W2TaTi2N5 (P3m1), neutral W on the Ti site (site 2 of 2), 40-atom cell, from the pure elements by r²SCAN+D3(BJ) → defect formation enthalpy ΔHf 1.81 eV
V16SiC4 (C2/m), neutral vanadium monovacancy (site 3 of 6), 42-atom cell, from the pure elements by r2SCAN meta-GGA → defect formation enthalpy ΔHf 1.94 eV
ordered WSe0.5Te1.5, neutral Te on the Se site in a sheet, 36-atom cell, from the pure elements by r2SCAN meta-GGA → defect formation enthalpy ΔHf 0.69 eV
Ga6PSb5 (P3m1), neutral Ga monovacancy (site 4 of 6), 36-atom cell, from the pure elements by DFT (PBEsol) (remark: doubtful) → defect formation enthalpy ΔHf 1.66 eV
TiSn3S5Se3 (P1), neutral S vacancy (site 5 of 5), 24-atom cell, from the pure elements by r2SCAN meta-GGA (remark: doubtful: it includes the strain energy of another functional's geometry) → defect formation enthalpy ΔHf 1.27 eV
Bi4InTe7 (P-3m1), neutral Te on the Bi site (site 1 of 2), 36-atom cell, from the pure elements by DFT-LDA (remark: doubtful: it includes the strain energy of another functional's geometry) → defect formation enthalpy ΔHf 0.75 eV
AlZn7 (Fm-3m), neutral Al on the Zn site (next to 2 Al and 10 Zn), 32-atom cell, Al-rich by DFT (PBEsol) → defect formation enthalpy ΔHf 0.04 eV
Mo9NiSi6 (C2), neutral Si vacancy (next to 9 Mo and 1 Ni), 32-atom cell, from the pure elements by HSE06 hybrid DFT (remark: doubtful: it includes the strain energy of another functional's geometry) → defect formation enthalpy ΔHf 3.47 eV